NbInF8 (space group Pbcn)
functional: r2SCAN+rVV10
E_form: -3.15 eV/atom

SrCuIn5 (space group Cmmm)
functional: r²SCAN
E_form: -0.30 eV/atom

Ti7NiN8 (space group P2_1/m)
functional: r²SCAN
E_form: -1.67 eV/atom

ScIr2O7 (space group P21/c), no spin
functional: r2SCAN+rVV10
E_form: -1.47 eV/atom

Sb2SiS5 (space group P21/c)
functional: r2SCAN+rVV10
E_form: -0.43 eV/atom

MgSr2GeP3 (space group P2_1/c), spin polarization neglected
functional: r²SCAN
E_form: -1.01 eV/atom

LuAl3O6 (space group P4/nmm)
functional: r²SCAN
E_form: -3.23 eV/atom

SrScO (space group P2/m)
functional: PBEsol
E_form: -2.00 eV/atom

ZnTe (space group R3m)
functional: HSE06+D3
E_form: -0.53 eV/atom
experiment: ZnTe (F-43m): formation enthalpy -28.1 kcal/mol (298 K)

Sn3Sb2Se3 (space group Pm-3m)
functional: r2SCAN+rVV10
E_form: -0.20 eV/atom

MoVO5F (space group Pm)
functional: r2SCAN+rVV10
E_form: -2.34 eV/atom

AlMn3B (space group P6_3/mmc)
functional: r²SCAN
E_form: -0.18 eV/atom

Mn3Al2SiO12H2 (space group P2/m)
functional: r2SCAN+rVV10
E_form: -2.36 eV/atom

Fe4Co3Ni (space group Im-3m)
functional: PBEsol
E_form: 0.03 eV/atom

CuAlSn2 (space group C2)
functional: r²SCAN
E_form: -0.06 eV/atom

Ir2CoNiO6 (space group Pmn2_1)
functional: r2SCAN+U
E_form: -1.08 eV/atom